{"formula": "Al8C4S3O", "sg": "R3m", "xc": "PBE+D2", "mean electron effective mass [m_e]": 0.34}
{"formula": "MgHfTiO5", "sg": "Amm2", "xc": "r2SCAN meta-GGA", "remark": "doubtful", "mean electron effective mass [m_e]": 3.05}
{"formula": "NaY2CuS4", "sg": "Cmcm", "xc": "r2SCAN+D3(BJ)-ATM", "mean electron effective mass [m_e]": 0.74}
{"formula": "Ga2SeS", "sg": "R3m", "case": "2D sheet, 2 layers thick", "xc": "DFT (PBE)", "remark": "doubtful", "mean electron effective mass [m_e]": 0.18}